We ran r²SCAN on F trapped at a vacancy of Si in MoSi2 (I4/mmm) (F next to 1 Mo and 4 Si) and found that its ħω_min of the three F normal modes (frozen host) is 22 meV, its intermediate ħω of the three localized F modes in a rigid host lattice is 22 meV and its highest of the three localised-mode energies of fluorine (frozen host) is 47 meV.